Calculated properties

Compound & Space group & System & Theory & Remark & Result \\
\hline
α-quartz silicon dioxide & - & v$_{\mathrm{O}}$-v$_{\mathrm{Si}}$ pair, charge 0, atom: O with 1 O at 1.49 Å and 1 Si at 1.70 Å, 1.3 Å from the defect & PBEsol ΔSCF on r²SCAN geometries & such values missed their lab check; the pair came apart as it relaxed; less sure, as charge may have moved towards the hole & core-level O 1s binding-energy shift (relative to the perfect crystal) 0.92 eV \\
melt-quenched amorphous InGaZnO$_4$ (quench rate 3 K/ps) & - & O atom (of a hydroxyl; neighbours In at 2.13 Å (which has 6 O), Zn at 2.29 Å (5 O), In at 2.35 Å (6 O); H at 1.002 Å; 1.0 Å from the defect) at interstitial H (charge -1; as a hydroxyl; nearest metals Ga at 2.4 Å, Zn at 2.6 Å, Ga at 2.6 Å, In at 2.7 Å and In at 2.9 Å) & r²SCAN ΔSCF & a learned potential made the glass; metals trap two of the electrons, and in HSE06 such forms are almost never as stable as charge +1; includes a lasting rearrangement of the glass; without the cell's charged background, about 0.2 eV higher per unit of positive charge & core-level O 1s binding-energy shift (relative to its element's mean in the defect-free film) 0.37 eV \\
monoclinic hafnium dioxide & P2$_1$/c & Zr$_{\mathrm{Hf}}$-H$_{\mathrm{i}}$ pair, charge -1, atom: O with 3 Hf at 2.09 to 2.29 Å and 1 Zr at 2.26 Å, 2.2 Å from the defect & PBEsol ΔSCF on r²SCAN geometries & such values missed their lab check & core-level O 1s binding-energy shift (relative to the same site in the perfect crystal) -0.54 eV; core-level O 1s binding-energy shift (relative to the mean over O's sites in the perfect crystal) -0.30 eV \\
amorphous Al$_2$O$_3$ film on SnO(001) & - & O atom (bonded to 4 Al at 1.81 to 2.03 Å; 3.6 Å into the amorphous Al2O3 from the interface) in a stack & PBEsol ΔSCF on HSE06+D3(BJ) geometries & atoms' shifts narrowly missed their lab check; one small model of the interface; includes this model's interface dipole & core-level O 1s binding-energy shift (relative to the mean line inside the SnO) 2.23 eV; initial-state part of the O 1s shift (relative to the mean line inside the SnO) 0.43 eV; final-state (screening) part of the O 1s shift (relative to the mean line inside the SnO) 1.80 eV \\